DFT results

Task: estimate the HSE06 hybrid DFT result for Pt<sub>3</sub>Pd<sub>2</sub> (P-3m1, No. 164).
Answer: single-crystal elastic constant C33 318.2 GPa, single-crystal elastic constant C44 14.38 GPa, Hill-averaged Poisson ratio 0.421, longitudinal sound speed in the polycrystalline material 4.044 km s⁻¹, S-wave velocity of the polycrystalline material 1.494 km s⁻¹ and Debye temperature from elastic constants 204.7 K